Simulation summary

Formula & Case & Theory & Remark & Fermi level, counted upwards from the conduction band minimum, at which the ion takes two electrons and parts into a neutral O vacancy and a distant ion (charge +1) [eV] \\
\hline
F_O in a-InGaZnO4 & O site, original bond lengths 1.89 Å (Ga), 2.02 Å (Zn), 2.18 Å (In) & HISS & a learned potential made the glass; not checked against measurements; one site in one model & 0.53 \\